HfO2 (polar orthorhombic Pca2₁) doped with In on 6.25% of the cation sublattice and charge-balanced by vacancies on 1.56% of O sites ((111) film, +2% biaxial strain, Hf30In2O63 SQS cell, homogeneous polarization switching via Pbcm with O crossing the cation planes) was studied in HSE06 on r²SCAN+rVV10 geometries, where its calculated E_gap (at the transition state) equals 4.91 eV.